Calculated properties

r²SCAN predicts that β′-MoO3 [P21/c] has a formation energy of -2.07 eV per atom. In the lab, MoO3 (molybdite, Pnma) shows a formation enthalpy of -745.2 kJ/mol (298 K).
r2SCAN+U with the gap of HSE06, with independent particles gives TlCrTeO6 [P-31c] a film's extinction coefficient k at 365 nm of 0.27 and a film's refractive index n at 365 nm of 2.55.